Simulation summary

compound & space group & theory & remark & mixing energy relative to MnRhSb and MnAuSb in the F-43m structure [meV/atom] \\
\hline
tetragonal Au1 Mn2 Rh1 Sb2 & P-4m2 & LAK & doubtful: the cell and its end members may not have kept one structure & -52.7 \\
cubic Au1 Mn4 Rh3 Sb4 & P-43m & BEEF-vdW & - & -20.1 \\